Calculated properties

crystal  symmetry  theory  atomic volume [Å3/atom]
Sc8Te7Se5  Pm  PET-MAD-S 1.6 (machine-learned potential)  24.7
CaMg4NbO6  C2/m  SevenNet-0 (machine-learned potential)  10.9